C4N4S4Cl2 (Pbca, no. 61) / HSE / calculated least direct gap 1.77 eV / calculated band gap with spin-orbit coupling 1.77 eV
YAl3C3 (P63/mmc, no. 194) / r²SCAN / hole mass (in the ab plane) 1.0 m_e / hole mass (along c) 0.16 m_e